Computed values

AlGa2ScO6(001) surface (#15) (7.7 Å film) was studied in DFT-PBEsol, where its specific surface energy equals 1.45 J m⁻².
The (110) surface of Fe5Al4Si (P4/mmm) (6.0 Å film) was studied in DFT-r2SCAN, where its specific surface energy equals 1.94 J m⁻².
Within HISS, Pt2Mg5(001) surface (#15) (7.5 Å film) (remark: doubtful: it includes the strain energy of another functional's geometry) is found to have a specific surface energy of 1.28 J m⁻².
RhAgCs2F6(110) surface (#225) (12.4 Å film) was studied in SevenNet-l3i5 (machine-learned potential), where its specific surface energy equals 0.26 J m⁻².